DFT results

HISS gives an O vacancy near the interface of amorphous HfO2 on amorphous InGa3Zn2O8 (4.1 Å into the amorphous InGa3Zn2O8 from interface 1, at a site bonded to 1 Ga + 2 In) (remark: one site in one model; shallow levels aren't counted; a nearby site is lower; a lower structure may be missing) an energetically favored charge state with the Fermi level at the top of the valence band of amorphous InGa₃Zn₂O₈ of 2 e and an equilibrium charge state at EF = EC in a-InGa₃Zn₂O₈ of 0.00 e.

r²SCAN gives an O vacancy with added 2 H near the interface of amorphous Al2O3 on amorphous InGa3Zn2O8 (1.2 Å into the amorphous Al2O3 from interface 1) (remark: one site in one model; shallow levels aren't counted; the passivant doesn't stay bonded at the defect; includes a wider rearrangement of the stack; its depth differs with its charge) an energetically favored charge state with the Fermi level at the top of the valence band of amorphous InGa₃Zn₂O₈ of 4 e and an equilibrium charge state at EF = EC in a-InGa₃Zn₂O₈ of 2 e.